Calculated properties

When Ti3PtSi4 [Pm] is calculated with r²SCAN (remark: doubtful: it includes the strain energy of another functional's geometry), the ΔEf is -0.60 eV per atom.

We ran r²SCAN on TlSe-type thallium indium disulfide and found that its ΔEf is -0.70 eV per atom.

We ran r2SCAN+D3(BJ) on CdZnSe2 [P3m1] (remark: doubtful: it includes the strain energy of another functional's geometry) and found that its ΔEf is -0.73 eV per atom.

We ran GGA-PBE on CoCuIn [P3m1, no. 156] and found that its ΔEf is 0.29 eV per atom.

We ran DFT-LDA on TaRuAlCo [Pmmm, no. 47] and found that its ΔEf is -0.48 eV per atom.

We ran GGA-PBE on YSc4N5 [I4/m, no. 87] (remark: doubtful: it includes the strain energy of another functional's geometry) and found that its ΔEf is -1.85 eV per atom.

We ran RPBE on ordered Hf0.5Ti0.5N [P4/mmm, no. 123] and found that its ΔEf is -1.72 eV per atom.

When SnGe2Sb2S6 [R3m, no. 160] is calculated with optB88-vdW (remark: doubtful: the reference from which the result counts may be unsound), the ΔEf is -0.38 eV per atom.

When Au3Ag2Sn [C2/m] is calculated with GGA-PBEsol, the ΔEf is -0.06 eV per atom.

We ran MACE-MPA-0 (machine-learned potential) on Ba2LaAu3O6 [P4/mmm, no. 123] and found that its ΔEf is -1.69 eV per atom.

When A-site-ordered BaYMn2O6 [C2/m, no. 12] is calculated with PBE+U, the ΔEf is -2.72 eV per atom.

We ran DFT-LDA on ordered Sc0.8In0.2N [C2/m, no. 12] and found that its ΔEf is -2.08 eV per atom.